Simulation summary

| Formula | Symmetry | Method | Result |
|---|---|---|---|
| NpP | Fm-3m | r2SCAN | imaginary part of the interband dielectric function at 3 eV 9.2; imaginary part of the interband dielectric function at 5 eV 8.9 |
| Sc5Ni4Ge6 | #71 | r2SCAN | imaginary part of the interband dielectric function at 0.5 eV 41; imaginary part of the interband dielectric function at 0.75 eV 29; imaginary part of the interband dielectric function at 1 eV 23; imaginary part of the interband dielectric function at 1.25 eV 22; imaginary part of the interband dielectric function at 1.5 eV 22; imaginary part of the interband dielectric function at 2 eV 21 |
| Hf2Ru3Ga2 | C2/m | r2SCAN | imaginary part of the interband dielectric function at 0.5 eV 34; imaginary part of the interband dielectric function at 0.75 eV 23; imaginary part of the interband dielectric function at 1 eV 21; imaginary part of the interband dielectric function at 1.25 eV 17; imaginary part of the interband dielectric function at 1.5 eV 19; imaginary part of the interband dielectric function at 2 eV 20 |
| LaRhPt | #187 | r2SCAN | imaginary part of the interband dielectric function at 0.5 eV 15; imaginary part of the interband dielectric function at 0.75 eV 13; imaginary part of the interband dielectric function at 1 eV 20; imaginary part of the interband dielectric function at 1.25 eV 31; imaginary part of the interband dielectric function at 1.5 eV 40; imaginary part of the interband dielectric function at 2 eV 33 |
| Ba2InSi | #38 | r2SCAN | imaginary part of the interband dielectric function at 0.5 eV 14; imaginary part of the interband dielectric function at 0.75 eV 15; imaginary part of the interband dielectric function at 1 eV 15; imaginary part of the interband dielectric function at 1.25 eV 13; imaginary part of the interband dielectric function at 1.5 eV 11; imaginary part of the interband dielectric function at 2 eV 15 |
| Pd8PTe2 | C2/m | r2SCAN | imaginary part of the interband dielectric function at 3 eV 12; imaginary part of the interband dielectric function at 5 eV 6.2 |
| AuSn3 | #121 | r2SCAN | imaginary part of the interband dielectric function at 0.5 eV 162; imaginary part of the interband dielectric function at 0.75 eV 129; imaginary part of the interband dielectric function at 1 eV 95; imaginary part of the interband dielectric function at 1.25 eV 81; imaginary part of the interband dielectric function at 1.5 eV 58; imaginary part of the interband dielectric function at 2 eV 31 |
| GdRu2Ge2 | #139 | r2SCAN | imaginary part of the interband dielectric function at 3 eV 11; imaginary part of the interband dielectric function at 5 eV 8.8 |
| PdAgAl2 | #123 | r2SCAN | imaginary part of the interband dielectric function at 3 eV 13; imaginary part of the interband dielectric function at 5 eV 6.1 |
| MgPd5Au2 | #139 | r2SCAN | imaginary part of the interband dielectric function at 0.5 eV 47; imaginary part of the interband dielectric function at 0.75 eV 38; imaginary part of the interband dielectric function at 1 eV 32; imaginary part of the interband dielectric function at 1.25 eV 28; imaginary part of the interband dielectric function at 1.5 eV 23; imaginary part of the interband dielectric function at 2 eV 14 |
| Rh2FeGa | #123 | r2SCAN | imaginary part of the interband dielectric function at 3 eV 21; imaginary part of the interband dielectric function at 5 eV 7.0 |
| Ba3Pt7Sn2 | #166 | r2SCAN | imaginary part of the interband dielectric function at 0.5 eV 54; imaginary part of the interband dielectric function at 0.75 eV 47; imaginary part of the interband dielectric function at 1 eV 40; imaginary part of the interband dielectric function at 1.25 eV 33; imaginary part of the interband dielectric function at 1.5 eV 26; imaginary part of the interband dielectric function at 2 eV 16 |
| AcScPd2Ga2 | #164 | r2SCAN | imaginary part of the interband dielectric function at 0.5 eV 64; imaginary part of the interband dielectric function at 0.75 eV 52; imaginary part of the interband dielectric function at 1 eV 31; imaginary part of the interband dielectric function at 1.25 eV 25; imaginary part of the interband dielectric function at 1.5 eV 19; imaginary part of the interband dielectric function at 2 eV 10 |
| Mg6Pt5Ag | P2/m | r2SCAN | imaginary part of the interband dielectric function at 0.5 eV 86; imaginary part of the interband dielectric function at 0.75 eV 40; imaginary part of the interband dielectric function at 1 eV 26; imaginary part of the interband dielectric function at 1.25 eV 20; imaginary part of the interband dielectric function at 1.5 eV 20; imaginary part of the interband dielectric function at 2 eV 15 |
| Pd3AgZn | #12 | r2SCAN | imaginary part of the interband dielectric function at 3 eV 9.8; imaginary part of the interband dielectric function at 5 eV 5.0 |
| La2PI2 | P-3m1 | r2SCAN+rVV10 | imaginary part of the interband dielectric function at 3 eV 3.5; imaginary part of the interband dielectric function at 5 eV 5.7 |
| Na2Cu2S3 | #12 | r2SCAN | imaginary part of the interband dielectric function at 0.5 eV 14; imaginary part of the interband dielectric function at 0.75 eV 5.9; imaginary part of the interband dielectric function at 1 eV 2.7; imaginary part of the interband dielectric function at 1.25 eV 1.6; imaginary part of the interband dielectric function at 1.5 eV 1.3; imaginary part of the interband dielectric function at 2 eV 3.2 |
| Hf3Te4 | #176 | r2SCAN+rVV10 | imaginary part of the interband dielectric function at 0.5 eV 34; imaginary part of the interband dielectric function at 0.75 eV 32; imaginary part of the interband dielectric function at 1 eV 35; imaginary part of the interband dielectric function at 1.25 eV 14; imaginary part of the interband dielectric function at 1.5 eV 8.1; imaginary part of the interband dielectric function at 2 eV 6.8 |
| BiSbTe2 | P3m1 | r2SCAN+rVV10 | imaginary part of the interband dielectric function at 0.5 eV 5.7; imaginary part of the interband dielectric function at 0.75 eV 4.6; imaginary part of the interband dielectric function at 1 eV 8.0; imaginary part of the interband dielectric function at 1.25 eV 16; imaginary part of the interband dielectric function at 1.5 eV 22; imaginary part of the interband dielectric function at 2 eV 48 |
| Th7Os3 | #186 | r2SCAN | imaginary part of the interband dielectric function at 0.5 eV 145; imaginary part of the interband dielectric function at 0.75 eV 91; imaginary part of the interband dielectric function at 1 eV 71; imaginary part of the interband dielectric function at 1.25 eV 52; imaginary part of the interband dielectric function at 1.5 eV 40; imaginary part of the interband dielectric function at 2 eV 26 |
| Ca3CuZn3 | #12 | r2SCAN | imaginary part of the interband dielectric function at 0.5 eV 99; imaginary part of the interband dielectric function at 0.75 eV 50; imaginary part of the interband dielectric function at 1 eV 30; imaginary part of the interband dielectric function at 1.25 eV 21; imaginary part of the interband dielectric function at 1.5 eV 17; imaginary part of the interband dielectric function at 2 eV 9.4 |
| Y3Sb2Se | #71 | r2SCAN+rVV10 | imaginary part of the interband dielectric function at 3 eV 9.6; imaginary part of the interband dielectric function at 5 eV 8.8 |
| YMgPd5Si2 | P4/mmm | r2SCAN | imaginary part of the interband dielectric function at 0.5 eV 29; imaginary part of the interband dielectric function at 0.75 eV 25; imaginary part of the interband dielectric function at 1 eV 33; imaginary part of the interband dielectric function at 1.25 eV 26; imaginary part of the interband dielectric function at 1.5 eV 34; imaginary part of the interband dielectric function at 2 eV 25 |
| Mg5HfPd6 | #71 | r2SCAN | imaginary part of the interband dielectric function at 0.5 eV 88; imaginary part of the interband dielectric function at 0.75 eV 60; imaginary part of the interband dielectric function at 1 eV 35; imaginary part of the interband dielectric function at 1.25 eV 25; imaginary part of the interband dielectric function at 1.5 eV 18; imaginary part of the interband dielectric function at 2 eV 12 |